Computed values

* Cl loss from adsorbed MoNCl4 to give MoNCl3* and Cl* on β-Mo2N(001) with Mo/N termination: rev-vdW-DF2 breaking Mo-Cl bond distance at the TS 3.26 Å, rigid-slab imaginary frequency at the first-order saddle point, given as a positive number 107 cm⁻¹, total net Bader charge of the adsorbed species in the TS geometry -2.41 e, ZPE correction to E_a,fwd -0.01 eV
* *MoCl5 → *MoCl4 + *Cl on CH3*-precovered Mo(110), 3.6 CH3* nm⁻², 1.12 nm² surface supercell: rev-vdW-DF2 (remark: the saddle has no imaginary mode on a rigid slab; the layer rearranges into a higher form than its reference, and a lower one may exist) breaking Mo-Cl bond distance at the TS 3.83 Å, total net Bader charge of the adsorbed species in the TS geometry -1.81 e, ZPE correction to E_a,fwd -0.01 eV
* Cl transfer from adsorbed MoO2Cl to the Mo/Si-terminated tetragonal MoSi2(110) surface to give MoO2* and Cl*: rev-vdW-DF2 (remark: the barrier may be too low, as DFT didn't follow the whole path; the saddle is mainly another motion than the bond's breaking) breaking Mo-Cl bond distance at the TS 3.81 Å, rigid-slab imaginary frequency at the first-order saddle point, given as a positive number 100 cm⁻¹, total net Bader charge of the adsorbed species in the TS geometry -1.76 e, ZPE correction to E_a,fwd -0.01 eV